Calculated properties

[rev-vdW-DF2] Ta(NtBu)(NEt2)3 adsorbed on bare NiSi(010), in the setting Pnma, whose b is the shortest axis, molecularly adsorbed at 0.44 per nm² (remark: not checked against measurements; the thin slab distorts; the surface is metastable, as it has a lower form): adsorption energy, negative when adsorption is favourable = -1.80 eV
[rev-vdW-DF2] Ni(iPr-amd)2 adsorbed on Al/Ni-terminated NiAl(110) precovered with 8.5 H per nm², 1.64 nm² cell, iPr-amd: N,N'-diisopropylacetamidinate (remark: this method missed its lab check on clean surfaces): surface binding energy of the adsorbate, E_b (negative if bound) = -1.10 eV
[rev-vdW-DF2] MoF5 adsorbed on Mo(110) precovered with 10.7 H per nm², 1.12 nm² cell (remark: this method missed its lab check on clean surfaces; an adsorbed state may be short-lived): surface binding energy of the adsorbate, E_b (negative if bound) = -3.18 eV
[RPA+rSE@PBEsol//r2SCAN+rVV10] SiCl4 on the (101) surface of α-cristobalite SiO2 carrying 4.9 Si–CH3 groups per nm², molecularly adsorbed at 0.61 per nm² (remark: not checked against measurements): adsorption energy, negative when adsorption is favourable = -0.29 eV
[RPBE-D3//r2SCAN+rVV10] SiH2Cl2 on amorphous Al2O3 with 7.2 OH/nm², molecularly adsorbed at 0.90 per nm² (remark: not checked against measurements; one small patch, and a learned potential made the glass; the surface is metastable, as it has a lower form; a bond of the surface opens): adsorption energy, negative when adsorption is favourable = -0.93 eV
[rev-vdW-DF2] CH3CH(CH3)OH adsorbed on Ru(0001) (remark: this method missed its lab check): surface binding energy of the adsorbate, E_b (negative if bound) = -0.91 eV, energy of formation from CH4(g), H2O(g) and H2(g) = 1.22 eV
[RPBE-D3//r2SCAN+rVV10] MeSO3H adsorbed on Si0.5Ge0.5(100)-(2×1), with one H on each dimer atom, molecularly adsorbed at 0.82 per nm² (remark: not checked against measurements; one random arrangement of the alloy): adsorption energy, negative when adsorption is favourable = -0.41 eV
[HSE06-D3//r2SCAN+rVV10] H2O adsorbed on the hydroxylated (0001) surface of wurtzite ZnO with 5.6 bridging OH per nm², molecularly adsorbed at 0.92 per nm² (remark: not checked against measurements; the slab has an unscreened polarization field; a bond of the surface opens): adsorption energy, negative when adsorption is favourable = -1.19 eV